Simulation summary

Formula & Space group & Functional & Energy of formation [eV/atom] \\
\hline
Ga2AlP2As & P3m1 & PET-MAD-S 1.6 (machine-learned potential) & -0.55 \\